First-principles data

| formula | symmetry | system | theory | remark | result |
|---|---|---|---|---|---|
| Co₂₀Al₃B₆ | Fm3̄m, No. 225 | B-site Br, sublattice concentration 1/6 | r2SCAN+rVV10 | doubtful | net spin magnetization integrated over the cell 23.89 μB |
| D03 Fe3Ga | Fm-3m | Hg substituting for Ga, 25% Hg | hybrid DFT (HSE06) | - | net spin magnetization integrated over the cell 35.17 μB; largest local spin magnetic moment μ_spin 3.220 μB |
| AlOCl | - | neutral vacant Cl site in a sheet, supercell of 24 atoms | DFT (LDA) | - | net spin magnetization integrated over the cell 1 μB; largest local spin magnetic moment μ_spin 0.237 μB |
| CaSO4 | I41/a | neutral Ca vacancy, 24-atom cell | mTASK | - | net spin magnetization integrated over the cell 2 μB; largest local spin magnetic moment μ_spin 0.237 μB |
| KTaN₂ | I4̄2d, No. 122 | N-site C, sublattice concentration 1/16 | DFT (r2SCAN) | - | net spin magnetization integrated over the cell 1 μB; largest local spin magnetic moment μ_spin 0.429 μB |
| Na₃Cu₂SbO₆ | C2/m, No. 12 | Cu-site Bi, sublattice concentration 1/6 | r2SCAN+D4 | not the ground state | net spin magnetization integrated over the cell 4 μB; largest local spin magnetic moment μ_spin 0.633 μB |
| rhombohedral Sb₂Te₃ | - | Sb-site Cr, sublattice concentration 1/14 | r2SCAN+D3(BJ) | - | net spin magnetization integrated over the cell 3 μB; largest local spin magnetic moment μ_spin 3.305 μB |
| Mg₅NiO₆ | C2/m, No. 12 | neutral vacant O site (site 1 of 2), supercell of 36 atoms | DFT-PBEsol | - | net spin magnetization integrated over the cell 5.99 μB; largest local spin magnetic moment μ_spin 1.523 μB |
| CaAuP | P6₃/mmc, No. 194 | P-site Sn, sublattice concentration 1/8 | DFT (LDA) | doubtful | net spin magnetization integrated over the cell 0.474 μB; largest local spin magnetic moment μ_spin 0.030 μB |
| ordered Sn₀.₂₅Si₀.₂₅Ge₀.₅ | Pmc2₁, No. 26 | neutral vacant Ge site (site 1 of 2), supercell of 32 atoms | DFT-PBEsol | doubtful | net spin magnetization integrated over the cell 0.227 μB; largest local spin magnetic moment μ_spin 0.038 μB |
| V₄GeSe₈ | F4̄3m, No. 216 | Ge-site Sb, sublattice concentration 1/4 | hybrid DFT (HSE06) | - | net spin magnetization integrated over the cell 29.01 μB; largest local spin magnetic moment μ_spin 2.015 μB |
| Cs₃Li₃Fe₃AsS₅ | P1, No. 1 | middle impurity pair | PBEsol0 | - | net spin magnetization integrated over the cell 26 μB; largest local spin magnetic moment μ_spin 3.635 μB |
| Al₇P₆As | R3m, No. 160 | neutral vacant Al site (site 6 of 7), supercell of 56 atoms | r2SCAN+rVV10 | doubtful: the moment doesn't fit the electron count, so bands are partly filled on this k-mesh | net spin magnetization integrated over the cell 1.222 μB; largest local spin magnetic moment μ_spin 0.387 μB |
| KNaSmNbO₅ | P4/nmm, No. 129 | neutral vacant K site, supercell of 36 atoms | SCAN+rVV10 | - | net spin magnetization integrated over the cell 19 μB; largest local spin magnetic moment μ_spin 4.841 μB |
| K₂CoV₂O₇ | P4̄2₁m, No. 113 | O-site N (next to 2 V), sublattice concentration 1/14 | DFT (r2SCAN) | - | net spin magnetization integrated over the cell 7 μB; largest local spin magnetic moment μ_spin 2.703 μB |
| Cr₂TiO₄ | C2/c, No. 15 | neutral vacant Ti site, supercell of 28 atoms | r2SCAN+rVV10 | - | net spin magnetization integrated over the cell 0.000 μB; largest local spin magnetic moment μ_spin 3.052 μB |